Simulation summary

- tetragonal BeP2O6 (beryllium polyphosphate) (#121): r2SCAN+rVV10 computed bandgap energy 6.9 eV
- triclinic CuNbCl6 (#1): HSE computed bandgap energy 1.8 eV
- MgPd(SO4)2 (P21/c): r²SCAN computed bandgap energy 1.5 eV
- brannerite-type magnesium metavanadate: HSE computed bandgap energy 4.1 eV
- trigonal LiCa2N (#164): r²SCAN computed bandgap energy 0.0 eV
- orthorhombic KNa2As (#59): HSE computed bandgap energy 0.7 eV
- CaBi (Fm-3m): r²SCAN computed bandgap energy 0.0 eV
- trigonal CdSn4Te5 (#156): HSE06 with spin-orbit coupling computed bandgap energy 0.7 eV